Calculations on an O atom (bonded to 1 In, 1 Ga and 1 Zn; 2.83 Å from the defect) at an O vacancy (charge +2; the missing O was bonded to 3 In; nearest metals In at 2.2 Å, In at 2.3 Å, In at 2.4 Å, Zn at 2.8 Å and Ga at 3.4 Å) in melt-quenched amorphous InGaZnO4 (quench rate 3 K/ps) with HSE06 on r²SCAN geometries (remark: such values missed their lab check; a learned potential made the glass; includes a lasting rearrangement of the glass) yield a ¹⁷O quadrupole coupling C_Q (eQV_zz/h) of 6.27 MHz.